Calculated properties

We ran PBEsol on the (111) surface of Pt3Cd (Pm-3m) (4.6 Å film) and found that its surface formation energy is 1.5 J/m².
When Cd2ZnTe3 (010) (Imm2) (thickness t = 13.5 Å) is calculated with GLLB-SC, the theoretical band gap E_g is 2.3 eV.
When Bi4ZnCdS8 (I-4) is calculated with PBE, the V/N is 27 A^3/atom.
When RhPt (101) (P4/mmm) (thickness t = 11.3 Å) is calculated with PBE, the surface formation energy is 1.7 J/m².
We ran PW91 on Si substituting for In in AlIn (R-3m) (1 in 16) (remark: doubtful: the k-mesh, or the interpolation on it, may be too coarse) and found that its mean density of states in a window of roughly ±0.4 eV centred on E_F is 0.332 states/eV per atom.
When a two-dimensional (2D) nanosheet of In3GaSe4 is calculated with PBEsol+D3 (remark: doubtful), the EA is 4.1 eV.
When orthorhombic chromium monoboride (001) (thickness t = 10.1 Å) is calculated with PBEsol (remark: doubtful), the average distance from each atom to its closest neighbor is 1.935 Å, the film thickness (nucleus to nucleus) is 8.687 Å and the minimum interatomic distance is 1.739 Å.
We ran LDA on ZrTiN2 (11-20) (R-3m) (thickness t = 7.7 Å) and found that its surface formation energy is 3.1 J/m².